Computed values

FrPb₂F₅ (I4/mmm, No. 139); PBEsol+SOC (remark: doubtful: it includes the strain energy of another functional's geometry); formation enthalpy: -2.38 eV per atom
Mg4IrCu (I422); HSE06; formation enthalpy: -0.32 eV per atom
TiSe₂Br₂ (C2/m, No. 12); LDA (remark: doubtful: it includes the strain energy of another functional's geometry); formation enthalpy: -1.09 eV per atom
MoWC2 (P63/mmc); PET-OMat-S (machine-learned potential); formation enthalpy: -0.09 eV per atom
Cd₂SnPbBi₄ (I4̄, No. 82); SCAN (remark: doubtful: it includes the strain energy of another functional's geometry); formation enthalpy: 0.05 eV per atom
HfZr₄Ag (P4/mmm, No. 123); r2SCAN; formation enthalpy: -0.01 eV per atom
Sr2PdPtAg2Ge4 (C222); HSE06; formation enthalpy: -0.54 eV per atom
Au₄SnSb (P4mm, No. 99); OFR2; formation enthalpy: -0.02 eV per atom
Sc₂In₂Al₃N₇ (R3m, No. 160); r2SCAN; formation enthalpy: -1.10 eV per atom
Cu₂GaZn₃ (P4̄m2, No. 115); GAM; formation enthalpy: 0.25 eV per atom
TiNi₂Al (P6₃/mmc, No. 194); SCAN (remark: doubtful: it includes the strain energy of another functional's geometry); formation enthalpy: -0.66 eV per atom
TiHf₄AlC₂ (P6̄m2, No. 187); r2SCAN; formation enthalpy: -0.66 eV per atom